Crystal  Space group  Case  Functional  Remark  γ_surf [J m⁻²]
tetragonal TaNb4CN4(110)  I4mm  6.6 Å film  HSEsol  doubtful: it includes the strain energy of another functional's geometry  1.80
tetragonal Ti4MoIr3(100)  I4/mmm  6.6 Å film  HSE  doubtful: it includes the strain energy of another functional's geometry  2.60
Sr4AuGa  P4/mmm  (110) surface, 5.4 Å film  GGA-PBEsol  -  0.48
trigonal Te(0001)  P3_121  4.0 Å film  PBEsol+D3(BJ)  doubtful: it includes the strain energy of another functional's geometry  0.64
rhombohedral TiMo4(0001)  R-3m  13.6 Å film  LDA  doubtful: it includes the strain energy of another functional's geometry  3.31
orthorhombic AgInS2(100)  Pna2_1  14.0 Å film  WC  doubtful: it includes the strain energy of another functional's geometry  0.39
tetragonal LiBaBi(100)  P4/nmm  10.0 Å film  WC  doubtful: it includes the strain energy of another functional's geometry  0.72
monoclinic Ti2TaMo6(010)  C2/m  13.2 Å film  PET-MAD-S 1.6 (machine-learned potential)  -  2.98
tetragonal Sr2MgIn2(100)  P4/mbm  7.9 Å film  HISS  doubtful: it includes the strain energy of another functional's geometry  0.60
RbBr2Cl  Cm  (010) surface, 12.8 Å film  GGA-PBEsol  -  0.07
florenskyite (TiFeP)  -  (001) surface, 6.7 Å film  GGA-PBEsol  -  2.98
SrAs  P-6m2  (11-20) surface, 12.0 Å film  r²SCAN  -  0.85
tetragonal Ta4Co5(100)  I4/mmm  4.0 Å film  EAM (force field)  -  2.31
Ba2Cu3O5  Immm  (010) surface, 7.9 Å film  BEEF-vdW  doubtful: it includes the strain energy of another functional's geometry  0.64
monoclinic IrSiTe(001)  P2_1/c  5.8 Å film  PET-OMAD-S+D3(BJ) (machine-learned potential)  -  1.43
monoclinic Ru2Ir3Co2(100)  C2/m  13.0 Å film  r²SCAN  -  2.52
rhombohedral CaIrGaAl(11-20)  R3m  12.8 Å film  GGA-PBEsol  -  1.35
tetragonal Ir3Zn(100)  I4/mmm  7.6 Å film  r²SCAN  -  2.65
rhombohedral ordered Cd0.5Hg0.5Se0.5Te0.5(11-20)  R3m  8.9 Å film  PET-MAD-S 1.6 (machine-learned potential)  -  0.22
monoclinic Gd2SCl4(001)  C2/c  6.8 Å film  MACE-MPA-0 (machine-learned potential)  -  0.51
orthorhombic PtAl3(100)  Pnma  3.4 Å film  r²SCAN  doubtful  1.15
rhombohedral KGdS2(11-20)  R-3m  6.1 Å film  HISS  doubtful: it includes the strain energy of another functional's geometry  0.85
tetragonal Na2MgSnSe4(100)  I-4  6.9 Å film  LDA  doubtful: it includes the strain energy of another functional's geometry  0.43
tetragonal MnPt7Si2(100)  I4/mmm  7.9 Å film  HSE  not the ground state; doubtful: it includes the strain energy of another functional's geometry  1.91
triclinic Zn3Sb2(100)  P-1  12.7 Å film  GGA-PBEsol  -  0.36
monoclinic Pb3S2Se(010)  P2_1/m  4.2 Å film  WC  doubtful: it includes the strain energy of another functional's geometry  0.29
Sc4TiIr5  P4/mmm  (110) surface, 8.7 Å film  SevenNet-l3i5 (machine-learned potential)  -  1.38
CsRbZn2P2  P-3m1  (11-20) surface, 4.1 Å film  r²SCAN  -  0.35
hexagonal InVSe2(11-20)  P-6m2  8.2 Å film  PET-OMAD-S (machine-learned potential)  -  0.91
tetragonal V3Mo2Ru(110)  P4/mmm  6.4 Å film  GGA-PBEsol  -  3.09
tetragonal TiNb7(100)  I4/mmm  11.5 Å film  GGA-PBEsol  -  2.26
orthorhombic YPd3Au4(100)  Immm  4.0 Å film  PET-OMat-S (machine-learned potential)  -  1.16